2H-AlN, Si_Al–Ca_Al, charge +1, spin 1/2, about C1 symmetry, nucleus: N with 3 Al at 1.90 to 1.94 Å and 1 Ca at 2.22 Å, with the most spin / r²SCAN on HSE06 geometries (remark: in a test radical the isotropic part was over 25% off the all-electron value) / ¹⁴N Fermi contact hyperfine constant: 42.5 MHz / ¹⁴N anisotropic hyperfine constant b (A∥ = a + 2b): 33.6 MHz
wurtzite GaN (space group P63mc), Mn on Ga's site next to S on N's site, charge 0, spin 5/2, about Cs symmetry, nucleus: N with 3 Ga at 1.91 Å and 1 Mn at 2.03 Å, 2.03 Å from the atom with the most spin / DD-PBE0 on HSE06 geometries / ¹⁴N Fermi contact hyperfine constant: 0.53 MHz / ¹⁴N anisotropic hyperfine constant b (A∥ = a + 2b): 0.24 MHz / ¹⁴N NQCC: -1.67 MHz / N↑ − N↓ in the atom's Voronoi cell: 0.076 electrons
c-BN, V_N–Si_B, charge -1, spin 1/2, about C1 symmetry, nucleus: N with 3 B at 1.54 to 1.56 Å and 1 Si at 1.89 Å, 4.03 Å from the atom with the most spin / DD-PBE0 on HSE06 geometries / ¹⁴N Fermi contact hyperfine constant: 15.6 MHz / ¹⁴N anisotropic hyperfine constant b (A∥ = a + 2b): 2.24 MHz / ¹⁴N NQCC: -1.26 MHz / N↑ − N↓ in the atom's Voronoi cell: 0.039 electrons